Relaxed structures from a DFT study of a Ga vacancy near the interface of SiO2 on GaN(1-100)

They can include metastable forms and reference structures, such as a clean host or a free molecule. Learned potentials proposed many of the starting structures, and made any amorphous part.

A periodic cell (Ga159H8N160O140Si70, charge +1), relaxed in HSE06:
537
Lattice="12.7344 10.3688 0 -12.7344 10.3688 0 -0.7418 0.9081 25.2844" pbc="T T T"
N -1.839 4.704 0.421
N -1.856 15.08 0.389
Ga -1.904 13.117 0.524
Ga -1.825 2.733 0.596
N 4.574 4.84 0.63
Ga -1.809 7.922 0.646
Ga 1.403 8.027 0.594
N -1.893 9.877 0.634
N 10.854 9.901 0.647
N -11.27 10.048 0.605
N 1.475 10.021 0.595
Ga 1.474 13.193 0.643
N 1.414 15.133 0.64
N 4.577 15.209 0.633
Ga -1.808 18.324 0.644
Ga 1.404 18.434 0.598
Ga 1.403 2.8 0.689
N -5.021 4.612 0.7
N 1.396 4.752 0.673
Ga -4.998 8.016 0.696
Ga 7.734 8.028 0.695
N -5.018 14.985 0.691
Ga -8.178 8.065 0.803
Ga 4.553 8.056 0.804
N -8.114 10.018 0.828
N 4.624 10.013 0.829
Ga -8.146 13.253 0.802
Ga 4.616 13.252 0.796
N -5.04 9.989 0.903
N 7.7 9.994 0.907
Ga -5.019 13.069 0.923
Ga 7.738 13.069 0.941
N -0.222 12.482 1.27
Ga -0.255 15.818 1.365
Ga -0.213 0.247 1.499
Ga -3.395 5.359 1.542
Ga -0.252 5.424 1.47
Ga -0.216 10.548 1.468
Ga -3.403 15.752 1.531
N -0.222 2.194 1.578
Ga 6.168 5.431 1.647
Ga 2.97 5.477 1.596
N -3.394 7.307 1.624
N -0.184 7.383 1.585
Ga 2.979 15.872 1.589
N -3.389 17.692 1.623
N -0.183 17.76 1.575
Ga -6.558 5.431 1.651
N -6.576 7.373 1.689
N 2.923 7.418 1.673
N 6.162 7.373 1.687
Ga -3.39 10.576 1.713
Ga 2.99 10.645 1.688
Ga 9.349 10.589 1.722
Ga -9.747 10.66 1.692
N -3.331 12.529 1.709
N 9.407 12.531 1.726
N -9.752 12.609 1.686
N 2.99 12.604 1.678
N 2.921 17.804 1.675
Ga -6.589 10.639 1.835
Ga 6.15 10.638 1.837
N -6.622 12.579 1.83
N 6.118 12.577 1.835
N -0.224 15.416 3.31
Ga -0.222 2.829 3.417
N -3.384 4.779 3.418
N -0.228 4.793 3.35
N 2.973 4.814 3.437
Ga -0.201 7.992 3.42
N -0.208 9.989 3.361
N -3.387 15.153 3.407
N 2.979 15.191 3.428
Ga -0.2 18.381 3.422
N -0.205 20.342 3.375
Ga -3.358 2.826 3.522
Ga 2.967 2.858 3.506
Ga -9.785 8.041 3.502
Ga -6.573 8.004 3.525
Ga -3.389 7.96 3.461
Ga 2.949 8.015 3.5
Ga 6.159 8.003 3.524
Ga 9.347 7.983 3.462
N -3.387 9.92 3.513
N 9.353 9.936 3.524
N -9.766 9.992 3.5
N 2.97 9.975 3.493
Ga -3.393 13.218 3.482
Ga 3.012 13.252 3.474
N -6.58 15.174 3.489
N 6.157 15.174 3.493
N -6.585 9.954 3.608
N 6.15 9.952 3.61
Ga -6.592 13.226 3.603
Ga 6.164 13.226 3.607
Ga -1.787 5.42 4.348
Ga 1.353 5.429 4.342
N -1.77 2.185 4.411
N 1.358 2.211 4.38
Ga -4.962 5.423 4.393
Ga 4.549 5.444 4.403
N -8.193 7.394 4.425
N -4.972 7.367 4.421
N -1.776 7.376 4.387
N 1.357 7.387 4.412
N 4.544 7.389 4.425
N 7.766 7.371 4.419
Ga -1.773 10.531 4.38
Ga -11.38 10.625 4.373
Ga 1.352 10.564 4.371
Ga 10.965 10.597 4.382
N -4.96 12.56 4.442
N 7.78 12.559 4.449
Ga -4.975 15.798 4.392
Ga -1.827 15.805 4.366
Ga 1.397 15.821 4.362
Ga 4.563 15.821 4.405
N -1.78 17.75 4.39
N 1.364 17.765 4.417
Ga -8.192 10.622 4.46
Ga -4.963 10.595 4.451
Ga 4.542 10.614 4.458
Ga 7.772 10.6 4.455
N -1.981 12.461 4.548
N 1.565 12.495 4.516
N -8.196 12.576 4.457
N 4.547 12.574 4.457
Ga -1.792 2.832 6.238
Ga 1.365 2.838 6.22
N -4.972 4.787 6.232
N -1.797 4.79 6.199
N 1.366 4.795 6.192
N 4.562 4.798 6.238
Ga -1.778 7.994 6.243
N -11.365 9.982 6.213
N -1.78 9.95 6.229
N 1.365 9.964 6.217
N 10.953 9.97 6.223
N -4.968 15.157 6.228
N -1.793 15.164 6.202
N 1.363 15.172 6.196
N 4.558 15.168 6.237
Ga -1.779 18.39 6.24
Ga -8.185 8.024 6.27
Ga -4.974 8.01 6.26
Ga 1.372 8.006 6.259
Ga 4.548 8.018 6.269
Ga 7.759 8.014 6.259
N -8.187 9.973 6.273
N -4.971 9.965 6.272
N 4.544 9.971 6.272
N 7.76 9.965 6.275
Ga -8.18 13.213 6.276
Ga -4.968 13.202 6.271
Ga -1.793 13.226 6.307
Ga 1.362 13.234 6.29
Ga 4.557 13.214 6.278
Ga 7.769 13.202 6.274
Ga 1.374 18.401 6.258
Ga 2.954 5.431 7.141
N -9.782 12.569 7.146
Ga 2.962 15.811 7.149
N -0.213 2.197 7.155
Ga -3.377 5.419 7.157
Ga -0.215 5.422 7.151
N -6.585 7.38 7.166
N -3.37 7.371 7.158
N -0.198 7.374 7.207
N 2.956 7.385 7.202
N 6.151 7.38 7.165
Ga -9.784 10.615 7.165
Ga -6.581 10.609 7.163
Ga -3.37 10.599 7.162
Ga -0.206 10.597 7.164
Ga 2.948 10.605 7.167
Ga 6.151 10.608 7.163
Ga 9.364 10.609 7.159
N -6.569 12.567 7.162
N -3.385 12.561 7.197
N -0.214 12.562 7.172
N 2.959 12.566 7.161
N 6.163 12.566 7.163
N 9.359 12.564 7.182
Ga -6.569 15.798 7.153
Ga -3.385 15.798 7.163
Ga -0.215 15.816 7.157
Ga 6.168 15.799 7.155
N -3.367 17.746 7.155
N -0.198 17.759 7.203
N 2.954 17.759 7.202
Ga -0.205 20.98 7.16
Ga -0.222 2.836 8.984
N -3.38 4.785 8.996
N -0.22 4.793 8.991
N 2.956 4.796 8.97
Ga -6.59 8.016 9.008
Ga -3.363 8.013 8.991
Ga 6.144 8.015 9.007
N -9.778 9.972 8.989
N -6.588 9.966 8.981
N -3.379 9.971 8.989
N -0.204 9.965 8.992
N 2.956 9.97 8.991
N 6.146 9.966 8.982
N 9.355 9.973 8.987
Ga -9.773 13.206 8.971
Ga -6.569 13.21 8.995
Ga -3.397 13.204 9.041
Ga -0.223 13.207 9.007
Ga 2.968 13.207 8.989
Ga 6.168 13.209 8.995
Ga 9.345 13.203 9.023
N -6.562 15.163 8.989
N -3.379 15.154 8.997
N -0.22 15.164 8.989
N 2.955 15.164 8.972
N 6.17 15.163 8.99
Ga -3.363 18.388 8.991
N -0.204 20.337 8.989
Ga -0.179 8.014 9.062
Ga 2.957 8.023 9.061
Ga -0.179 18.391 9.063
Ga 2.957 18.397 9.062
N -1.799 2.201 9.939
N 1.371 2.179 9.86
Ga -4.965 5.405 9.938
Ga 4.559 5.439 9.876
Ga 1.371 5.454 9.91
N -4.969 7.359 9.859
N 7.766 7.359 9.858
Ga -11.354 10.583 9.938
Ga -8.183 10.594 9.908
Ga -4.997 10.622 9.876
Ga -1.788 10.606 9.914
Ga 1.38 10.578 9.942
Ga 4.553 10.591 9.91
Ga 7.739 10.624 9.874
Ga 10.947 10.61 9.91
N 1.372 12.546 9.867
N -8.168 12.555 9.864
N -1.802 12.569 9.946
N 4.571 12.553 9.87
N 7.742 12.58 9.949
Ga -4.967 15.776 9.939
Ga 1.372 15.826 9.913
Ga 4.561 15.81 9.879
N -1.78 17.737 9.949
Ga -1.804 5.412 9.953
N -8.184 7.391 9.978
N -1.781 7.367 9.951
N 4.552 7.39 9.978
N -4.997 12.579 9.955
Ga -1.804 15.785 9.956
N 1.402 7.4 10.079
N 1.401 17.77 10.077
Ga 1.377 2.871 11.639
Ga -4.961 8.033 11.646
Ga 7.774 8.034 11.645
Ga 1.378 13.238 11.647
N 1.362 4.833 11.716
N 4.562 4.801 11.676
N -8.202 9.957 11.724
N -5.012 9.977 11.671
N -1.785 9.952 11.725
N 4.533 9.956 11.726
N 7.723 9.979 11.669
N 10.949 9.953 11.721
Ga -8.181 13.213 11.667
Ga 4.557 13.213 11.672
N 1.362 15.201 11.716
N 4.562 15.169 11.677
Ga -1.792 2.848 11.778
N -4.947 4.775 11.794
N -1.828 4.796 11.803
Ga -8.158 8.023 11.847
Ga -1.776 8.003 11.777
Ga 4.577 8.022 11.847
N -11.349 9.931 11.757
N 1.386 9.93 11.761
Ga -5.023 13.201 11.82
Ga -1.793 13.216 11.788
Ga 7.715 13.201 11.814
N -4.946 15.143 11.796
N -1.827 15.164 11.802
Ga -1.775 18.375 11.775
Ga 1.413 8.011 12.02
Ga 1.413 18.382 12.019
N -9.784 12.595 12.515
N 2.952 12.592 12.518
N -0.163 2.146 12.609
N -6.484 7.331 12.605
N 6.252 7.33 12.604
N -3.414 7.42 12.646
Ga -3.409 10.579 12.592
Ga 9.326 10.581 12.589
N -3.398 12.513 12.641
N -0.163 12.514 12.615
N 9.339 12.514 12.636
N -3.413 17.791 12.644
Ga -0.213 5.367 12.75
Ga 2.985 5.409 12.654
Ga -6.6 10.543 12.665
Ga -0.202 10.544 12.695
Ga 6.136 10.543 12.664
Ga -9.773 10.615 12.716
Ga 2.963 10.612 12.718
N -6.644 12.505 12.723
N 6.094 12.506 12.723
Ga -6.588 15.743 12.652
Ga 6.148 15.744 12.652
Ga 2.986 15.777 12.656
Ga -0.202 20.915 12.691
Ga -3.393 5.439 12.812
Ga -0.212 15.738 12.751
Ga -3.392 15.811 12.811
N -0.242 7.322 12.906
N -0.242 17.691 12.903
N 3.103 7.367 13.101
N 3.102 17.735 13.101
H -3.369 12.782 13.625
H 9.368 12.784 13.62
Si 0.038 2.759 14.241
O -0.187 4.337 14.246
O 2.882 4.443 14.151
O -6.639 9.531 14.181
O 6.097 9.531 14.181
O -3.574 9.77 14.185
O 9.16 9.772 14.182
H -9.848 10.276 14.197
H 2.886 10.275 14.2
Si 0.041 13.13 14.247
Si -9.842 13.228 14.158
Si 2.896 13.225 14.162
O -0.18 14.709 14.247
O -6.748 14.77 14.175
O 2.884 14.809 14.151
O 5.985 14.772 14.175
Si -6.361 7.962 14.252
Si 6.375 7.962 14.251
Si -3.518 8.178 14.253
O -0.229 9.611 14.265
Si -6.982 13.202 14.329
Si 5.757 13.203 14.329
Si -3.517 18.549 14.251
O -0.226 19.981 14.261
Si -0.586 8.075 14.513
Si -0.585 18.446 14.51
O -3.287 5.039 14.588
O -3.268 15.41 14.585
O 1.507 2.296 14.775
O -8.466 12.717 14.813
O 1.51 12.664 14.779
O 4.274 12.716 14.815
O -7.523 7.072 14.936
O 5.213 7.073 14.935
Si 3.638 7.481 14.884
O -4.905 7.599 14.884
O 7.831 7.598 14.882
O -2.13 7.752 14.932
Si 3.636 17.847 14.884
O -2.129 18.125 14.93
O -1.082 1.925 15.048
O -1.085 12.307 15.056
O -6.078 12.521 15.444
O 6.669 12.527 15.44
O -9.041 8.91 15.679
O 3.698 8.914 15.68
O 2.853 6.45 15.84
O 0.16 7.386 15.757
O 2.852 16.814 15.838
O 0.161 17.756 15.754
Si -3.385 4.715 16.159
Si -3.381 15.092 16.156
O -4.845 4.147 16.517
O -4.839 14.51 16.492
Si -1.375 2.299 16.588
O -2.366 3.538 16.58
Si -1.369 12.683 16.598
O -2.352 13.929 16.599
Si -5.468 13.082 16.824
Si 7.26 13.082 16.831
O -4.486 11.865 17.142
O -3.119 5.874 17.249
O 8.236 11.862 17.157
O -3.145 16.259 17.245
O 0.019 2.729 17.263
Si -8.839 9.159 17.285
Si 3.899 9.164 17.286
O 0.032 13.106 17.264
Si 0.097 7.588 17.376
O -1.958 11.421 17.406
O 10.767 11.405 17.395
Si 0.095 17.953 17.373
Si 2.787 6.418 17.471
Si 2.783 16.781 17.469
O 0.401 9.162 17.58
O -9.942 10.288 17.644
O 2.795 10.293 17.643
O 0.399 19.526 17.584
O 1.246 6.589 17.927
O 1.243 16.952 17.924
O -9.108 7.704 17.96
O 3.629 7.71 17.96
O -7.453 9.626 18.004
O 5.283 9.63 18.009
O -6.425 13.346 18.079
O 6.284 13.334 18.073
O 3.421 5.103 18.154
O -1.252 7.29 18.189
Si -3.372 11.456 18.191
Si 9.362 11.459 18.195
O 3.413 15.464 18.151
O -1.256 17.652 18.179
Si -11.294 9.987 18.48
Si 1.441 9.991 18.477
Si -2.617 6.546 18.622
Si -2.625 16.92 18.617
Si 0.434 2.507 18.805
O -3.701 10.03 18.788
O 9.035 10.04 18.808
Si 0.433 12.879 18.809
O 1.653 3.461 19.103
O -3.796 7.52 19.13
O -11.921 11.336 19.055
O 0.814 11.339 19.054
O 1.644 13.836 19.13
O -3.791 17.899 19.143
Si 3.105 4.032 19.336
O -3.321 12.604 19.332
O 9.431 12.616 19.323
Si 3.099 14.406 19.345
O -8.575 13.193 19.384
O 4.15 13.196 19.404
Si -6.994 12.939 19.523
Si 5.732 12.94 19.527
Si -7.104 9.858 19.596
Si 5.628 9.857 19.604
O 1.842 9.018 19.677
O 1.843 19.382 19.68
O -0.77 2.941 19.768
Si -4.18 8.911 19.827
Si 8.556 8.918 19.843
O -6.69 11.397 19.831
O 6.033 11.399 19.845
O -0.784 13.307 19.758
O -2.303 5.615 19.935
O -2.311 15.978 19.921
O -5.792 8.996 20.039
O 6.943 9 20.049
Si -2.128 2.402 20.426
Si -2.136 12.766 20.425
O -8.418 9.579 20.523
O 4.316 9.565 20.528
O 6.39 13.796 20.743
O 3.121 4.684 20.805
Si -9.813 8.796 20.839
Si 2.919 8.781 20.832
O -6.349 13.788 20.75
O 3.118 15.074 20.805
O 3.312 7.239 20.912
O 3.324 17.626 20.938
O -1.835 11.289 20.969
O 10.896 11.292 20.969
O -4.568 5.334 21.163
O 5.472 5.822 21.233
O -3.309 9.107 21.197
O 9.424 9.111 21.216
O -4.577 15.7 21.152
O 5.479 16.196 21.23
Si -2.969 5.085 21.32
Si -2.977 15.453 21.306
O -2.638 3.506 21.48
Si 3.873 5.89 21.525
O -2.641 13.877 21.477
Si -6.048 15.159 21.541
Si 6.692 15.163 21.542
Si 3.882 16.269 21.53
O -0.676 8.986 21.77
Si -2.02 9.91 21.78
O -0.676 19.367 21.783
Si -2.021 20.29 21.794
O 2.061 9.149 22.142
O -10.671 9.177 22.145
O -2.389 5.761 22.711
O -2.402 16.144 22.695
Si 0.582 9.281 22.781
Si 0.585 19.673 22.789
O 3.478 5.798 23.105
O -12.424 10.885 23.126
O 0.314 10.866 23.119
O 3.49 16.163 23.112
O -6.024 15.057 23.169
O 6.704 15.056 23.168
O -2.213 10.406 23.302
O 10.523 10.426 23.314
O -4.536 11.016 23.822
O 8.214 11.053 23.834
O 2.638 11.246 23.846
O -7.312 11.074 23.892
O 5.432 11.074 23.895
O -10.108 11.276 23.853
O -4.476 17.005 23.943
O -4.46 6.61 23.96
Si -2.855 6.46 24.102
O -7.1 6.825 24.142
O 5.623 6.826 24.136
O 0.55 8.422 24.146
Si -2.873 16.854 24.076
Si -5.839 16.237 24.244
O 0.558 18.81 24.153
Si -5.832 5.858 24.252
Si -3.005 11.38 24.269
Si 9.747 11.413 24.285
Si 1.107 11.642 24.254
Si -11.64 11.672 24.264
O -2.681 12.95 24.328
O 0.814 13.211 24.348
O -2.642 2.605 24.37
O 0.787 2.863 24.372
Si 4.032 6.624 24.365
O -2.285 7.913 24.374
Si 4.045 16.994 24.367
O -2.285 18.293 24.377
O -9.259 8.098 24.53
O 3.471 8.101 24.527
H -5.701 8.733 24.467
H 7.035 8.74 24.466
Si -5.878 11.531 24.541
Si 6.862 11.545 24.548
Si -8.705 11.678 24.503
Si 4.034 11.667 24.502
O 4.064 13.26 24.545
O -8.646 13.27 24.55
O -5.763 13.103 24.654
O 6.941 13.116 24.665
H 0.686 5.993 24.991
H 0.73 16.378 24.96
